AlPtSSc2 in P4/nmm was studied in r2SCAN, where its principal EFG component Vzz at the Al site equals -1.96 ×10²¹ V/m², its EFG asymmetry parameter η at the Al site equals 0.00, its absolute value of the nuclear quadrupole coupling constant of aluminum equals 6.93 MHz, its max. NQR freq. (Al) equals 2.08 MHz, its principal EFG component Vzz at the S site equals -2.25 ×10²¹ V/m² and its EFG asymmetry parameter η at the S site equals 0.00.
C16H22Cl6F2N2Sn in P-1 was studied in r²SCAN+SOC, where its spin splitting ΔEVB equals 0.00 meV, its coefficient α of the SOC-induced valence-band spin splitting equals 0.00 eV Å, its conduction-band spin splitting Δc equals 0.00 meV and its spin-splitting strength α in the conduction band equals 0.00 eV Å.
La2O4Pr2Se3 in Amm2 was studied in r2SCAN, where its electron effective mass along a equals 0.10 m₀, its effective mass of electrons along the crystallographic b axis equals 1.6 m₀ and its electron effective mass along the c axis equals 2.7 m₀.
AgBr6Mo in R-3 was studied in r²SCAN+U+rVV10, where its average volume per atom equals 27 A^3/atom.